We ran PBEsol on GaNbTa (No. 107) and found that its energy of formation is -0.18 eV per atom.
We ran SOGGA on AgCuIn2 (P-6m2) and found that its energy of formation is 0.08 eV per atom.